Computed values

formula & symmetry & system & functional & remark & result & observed \\
\hline
rhombohedral GaLu$_{2}$N$_{5}$Y$_{2}$ & R$\bar{3}$m & - & DFT-PBEsol & doubtful: the gap is so narrow that the bands may be inverted & electron effective mass 0.23 m₀ & - \\
rhombohedral In$_{2}$N$_{5}$Sc$_{2}$Y & R3m & - & DFT (r2SCAN) & - & minimum optical phonon frequency ω$_{min}$ at the Γ point (imaginary modes negative) 80.55 1/cm & - \\
tetragonal CHfN$_{3}$Zr$_{3}$ & I4mm & - & AM05 & - & DOS within ~0.2 eV of E$_{F}$ 0.277 states/eV per atom & - \\
monoclinic Al$_{2}$CaO$_{4}$ & P2$_{1}$/m & -2.4% axial strain in the [100] direction & B1WC & - & theoretical E$_{g}$ (direct) 6.634 eV & - \\
In4S3SeTe2 & R3m & - & DFT (LDA) & - & DOS within ~0.2 eV of E$_{F}$ 0.186 states/eV per atom & - \\
monoclinic CdPbSn$_{2}$Te$_{4}$ & C2/m & - & PET-OMat-S (machine-learned potential) & without LO-TO splitting & highest optical phonon frequency at Γ 109 1/cm & - \\
rhombohedral ClF$_{2}$K & R$\bar{3}$m & - & DFT-PBEsol & doubtful & harmonic mean of the directional hole effective masses 3.293 m₀ & - \\
rhombohedral VNbMoP$_3$ & R3 & biaxial ε$_∥$ = +1.6%, (0001) plane & DFT-PBEsol & without LO-TO splitting & highest optical phonon frequency at Γ 415 1/cm & - \\
BaPdBiO6 & #149 & in the unit cell of BaPdSbO6 & rMS-RPBEl & - & theoretical energy band gap 0.00 eV & - \\
Ba2PbF6 & Immm & -0.8% biaxial strain in the (010) plane & DFT (LDA) & - & theoretical energy band gap 4.79 eV & - \\
Li2HgSiTe4 & I-42m & - & DFT (r2SCAN) & - & electron effective mass 0.15 m₀ & - \\
tetragonal CoIrW$_{2}$ & I4/mmm & - & DFT-PBEsol & - & E$_{form}$ -0.14 eV per atom & - \\
Hg2Zn3S2Te3 & Imm2 & +2% uniaxial strain along [100] & Stillinger-Weber (force field) & - & strain energy 1.763 meV atom⁻¹; longitudinal stress in uniaxial tension (+) or compression (−) 1.026 GPa & - \\
tetragonal BaGa$_{3}$Pt & I4mm & - & vdW-DF2 & - & E$_{form}$ -0.67 eV per atom & - \\
Zn2AlIn3O8 & R-3m & - & SevenNet-0 (machine-learned potential) & - & bulk modulus B 145 GPa & - \\
orthorhombic CuPdSc & Cmcm & - & DFT-PBEsol & - & E$_{form}$ -0.58 eV per atom & - \\
tetragonal CuGa$_{2}$Ir$_{2}$MnTi$_{2}$ & P$\bar{4}$m2 & - & DFT-PBEsol & - & E$_{form}$ -0.60 eV per atom & - \\
tetragonal CaO$_{6}$Ta$_{2}$ & P4/mmm & - & DFT (LDA) & - & single-crystal elastic constant C33 504.2 GPa; single-crystal elastic constant C44 51.67 GPa; Poisson's ratio (Voigt–Reuss–Hill average) 0.310; polycrystalline P-wave velocity 7.087 km/s; v$_{t}$ (polycrystal) 3.720 km/s; Debye temperature Θ$_{D}$ from the average sound velocity 525.8 K & - \\
rhombohedral CuLaO$_{3}$ & - & - & MACE-MPA-0 (machine-learned potential) & - & minimum optical phonon frequency ω$_{min}$ at the Γ point (imaginary modes negative) 57.46 1/cm & - \\
tetragonal La$_{2}$OS$_{2}$ & P4/nmm & - & HSE06+D3(BJ) & - & theoretical E$_{g}$ (direct) 0.808 eV & - \\
CsTlCu2Br3Cl & P1 & - & PET-OMAD-S (machine-learned potential) & - & mean atomic volume 32.5 Å^3/atom & - \\
rhombohedral CdMg$_{4}$S$_{5}$ & R3m & - & DFT-PBEsol & - & mean atomic volume 23.0 Å^3/atom & - \\
rhombohedral SSc$_{2}$Se & R$\bar{3}$m & - & DFT (LDA) & - & single-crystal elastic constant C13 80.94 GPa; single-crystal elastic constant C33 166.3 GPa; single-crystal elastic constant C44 85.99 GPa; Poisson's ratio (Voigt–Reuss–Hill average) 0.272; polycrystalline P-wave velocity 6.293 km/s; v$_{t}$ (polycrystal) 3.523 km/s & - \\
Mg2AuAg & I-4m2 & - & DFT-PBEsol & - & bulk modulus B 86 GPa & - \\
cubic AgRuVZn & F$\bar{4}$3m & fixed VRuRhZn cell & DFT-PBEsol & - & DOS within ~0.2 eV of E$_{F}$ 1.002 states/eV per atom; mean carrier speed at the Fermi energy 2.844 10⁵ m/s; spin polarization near the Fermi level 25.74 %; maximum site-projected spin moment 0.768 μ_B & - \\
hexagonal BaSi$_{2}$ & P6$_{3}$mc & - & DFT-PBEsol & doubtful & ρ(300 K) 60.4 μΩ cm & - \\
LiCuGa2SeS3 & Cm & - & PET-OMat-S (machine-learned potential) & - & v$_{t}$ (polycrystal) 2.728 km/s; Debye temperature Θ$_{D}$ from the average sound velocity 331.6 K & - \\
tetragonal IrLaSi$_{3}$ & I4mm & - & DFT (r2SCAN) & - & minimum optical phonon frequency ω$_{min}$ at the Γ point (imaginary modes negative) 113.9 1/cm & - \\
monoclinic Al$_{2}$As$_{3}$PSr$_{3}$ & C2 & [100] axis strained by +2.4%, remaining dimensions unchanged & PET-OMat-S (machine-learned potential) & - & minimum optical phonon frequency ω$_{min}$ at the Γ point (imaginary modes negative) 53.72 1/cm & - \\
tetragonal BaPt$_{2}$Zn$_{2}$ & I4/mmm & +3.38% shear deformation between [100] and [001] & DFT-PBEsol & without LO-TO splitting & highest optical phonon frequency at Γ 175 1/cm & - \\
rhombohedral CdO$_{4}$Zn$_{3}$ & R3m & -2.4% isotropic strain within the (11$\bar{2}$0) plane & hybrid DFT (HSE06) & - & mean atomic volume 12.6 Å^3/atom & - \\
tetragonal AlCu & I4$_{1}$/amd & - & SCAN & doubtful: it includes the strain energy of another functional's geometry & E$_{form}$ -0.20 eV per atom & AlCu (C2/m): formation enthalpy -9.8 kcal/mol (298 K) \\